Computed values

amorphous SiO2 with 4.1 OH per nm², reaction [CHO2]* + Ru(tmm)(CO)3 → [CHO2]Ru(tmm)(CO)2* + CO (Ru(tmm)(CO)3 = tricarbonyl(trimethylenemethane)ruthenium) at a full inhibitor layer of HCOOH (bound by HCOOH + OH* → CHO2* + H2O; 4.1 per nm²), less one molecule per cell,, 1.45 nm² cell by r2SCAN+rVV10 (remark: an unconfirmed saddle; one patch of a glass that a learned potential made; the slab has a lower form) → reacting Ru-O distance at the transition state 2.66 Å, reacting Ru-C distance at the transition state 2.68 Å
bare Ru(0001), reaction [C2F3O2]* + Ru(tmm)(CO)3 → [C2F3O2]Ru(tmm)(CO)2* + CO (Ru(tmm)(CO)3 = tricarbonyl(trimethylenemethane)ruthenium) at a full inhibitor layer of CF3COOH (bound by CF3COOH → C2O2F3* + ½ H2; 6.3 per nm²), 1.57 nm² cell by r2SCAN+rVV10 (remark: a spectator ligand has slipped on or left its metal) → reacting Ru-O distance at the transition state 2.30 Å, reacting Ru-C distance at the transition state 2.97 Å